DFT results

- Ru₄As₆BiP in Cm, no. 8: r2SCAN-L (remark: doubtful: it includes the strain energy of another functional's geometry) mixing energy relative to Ru₂As₃P and Ru₂As₃Bi in the Pm structure 14.47 meV per atom